DFT results

According to PBE, LuCo6Ge6 in P6/mmm has a largest spin moment on one atom of 0.000 μB. According to PBE+U, EuFe$_4$Ge$_2$ in P4$_2$/mnm has a largest spin moment on one atom of 6.740 μB. According to PBE+U, MgY2VO6 in P21/c has a largest spin moment on one atom of 0.990 μB. According to PBEsol, a sheet of CrPSe4 (+1.5% biaxial strain in its plane) has a largest spin moment on one atom of 2.816 μB, an energy relative to the unstrained cell of 3.171 meV/atom and a mean in-plane stress, positive in tension of 0.954 N/m. At the PBEsol+U level, CoPtF$_4$ in Cmmm (on the lattice of CoNiF4) (remark: doubtful: the run may have ended in a false, metastable or unconverged electronic or spin state) shows a largest spin moment on one atom of 2.686 μB. At the HSE06 level, Nd$_2$AlGaO$_6$ in R$\bar{3}$ (+3% biaxial strain in the (0001) plane) shows a largest spin moment on one atom of 2.828 μB. At the PBEsol level, perovskite RbMnF3 in Pm-3m (remark: not the ground state) shows a largest spin moment on one atom of 4.463 μB. According to r2SCAN, an atomically thin sheet of cobalt(II) chloride (+1.2% biaxial strain in its plane) has a largest spin moment on one atom of 2.614 μB, an energy relative to the unstrained cell of 1.936 meV/atom and a mean in-plane stress, positive in tension of 0.693 N/m. According to PBE+U, Na$_2$NiV$_2$O$_7$ in P1 has a largest spin moment on one atom of 1.790 μB. According to PBE+U, RbSrMnO$_3$ in Cmce has a largest spin moment on one atom of 3.820 μB. According to r2SCAN, Ba$_4$CrMo$_2$O$_{12}$ in R$\bar{3}$m has a largest spin moment on one atom of 2.150 μB. According to PBE+U, Gd$_6$WO$_{12}$ in R$\bar{3}$ has a largest spin moment on one atom of 6.840 μB.